DFT results

When a surface Si atom (bonded to N and Si, and to F and N of the adsorbate; 0.4 Å below the adsorbate-free surface's top heavy atom) beside reacted NF3 (split into N (on Si) and 3 × F (on Si)) on Si(100)-(2×1), with one NH2 and one H on each dimer, and every NH2 on the same side of the row (coverage 0.85 per nm²) is calculated with r2SCAN on r2SCAN+rVV10 geometries (remark: other products may be lower), the initial-state Bader charge of Si (no core hole) is 2.35 e and the Bader charge on Si in the core-hole state, including the charge of the hole is 2.00 e.
When Ir_{i} in beta-silicon nitride (charge -3, atom: Si with 4 N at 1.81 to 1.91 Å and 1 Ir at 2.40 Å, 2.4 Å from the defect) is calculated with r²SCAN, the ground-state partial charge on silicon from Bader analysis is 2.83 e and the defect-induced change in the Bader charge on silicon is -0.25 e.
We ran r2SCAN on r2SCAN+rVV10 geometries on a Si atom (in C4H12NSi; bonded to 2 H and N, and to O of the surface) of the adsorbed product of the step O-H* + SiH2(NEt2)2 → O-SiH2(NEt2)* + HNEt2 on HfO2(-111) (monoclinic, hydroxylated, 2.3 terminal OH nm⁻² + 2.3 bridging OH nm⁻²) (coverage = 0.76/nm2) (remark: the product may have lower forms) and found that its initial-state Bader charge of Si (no core hole) is 2.90 e, its Bader charge on Si in the core-hole state, including the charge of the hole is 2.46 e and its Bader electrons gained by the adsorbate upon core-hole creation (overestimates the charge transfer) is 0.34.